Simulation summary

ordered InP<sub>0.25</sub>As<sub>0.25</sub>Sb<sub>0.5</sub> in Fmm2; HSE06; theoretical band gap E<sub>g</sub> 0.24 eV
Nb<sub>2</sub>WReS<sub>8</sub> (niobium tungsten rhenium sulfide) in Pmm2, ordered, space group Pmm2, 57% unlike pairs; rVV10; mean atomic volume 19.0 Å3/atom